ZrGe3O8 (space group C222), +0.5% biaxial strain in the (001) plane by PET-OMat-S (machine-learned potential) -> energy relative to the unstrained cell 0.389 meV/atom, mean in-plane stress, positive in tension 1.070 GPa
rhombohedral CoIr (space group R-3m, rhombohedral), (0001) plane strained biaxially by +1% by MACE-MPA-0 (machine-learned potential) -> energy relative to the unstrained cell 5.465 meV/atom, mean in-plane stress, positive in tension 6.552 GPa
orthorhombic Co2Ge (space group Pnma, orthorhombic), uniaxially strained by -1.5% along [100] by PET-OMat-S (machine-learned potential) -> energy relative to the unstrained cell 1.839 meV/atom, uniaxial stress, positive in tension -3.467 GPa
Y2C2IBr, 2D slab, uniaxially strained in-plane by -1.5%, normal to a shortest lattice vector by DFT (PBE) -> energy relative to the unstrained cell 1.185 meV/atom, uniaxial stress, positive in tension -0.837 N/m
HfPtSi (space group F-43m), +3% uniaxial strain along [001] by PET-OMAD-S+D3(BJ) (machine-learned potential) -> energy relative to the unstrained cell 6.967 meV/atom, uniaxial stress, positive in tension 4.122 GPa
monoclinic Al2In3As5 (space group Cm, monoclinic), +1.5% equibiaxial strain in (001), other strain components zero by r2SCAN meta-GGA -> energy relative to the unstrained cell 5.231 meV/atom, mean in-plane stress, positive in tension 2.114 GPa
In (space group I-43d), -1% biaxial strain in the (001) plane by r2SCAN meta-GGA -> energy relative to the unstrained cell 1.357 meV/atom, mean in-plane stress, positive in tension -0.561 GPa
rhombohedral CaSrNCl (space group R3m, rhombohedral), +3.6% equibiaxial strain in (0001), other strain components zero by DFT (PBE) -> energy relative to the unstrained cell 22.03 meV/atom, mean in-plane stress, positive in tension 4.271 GPa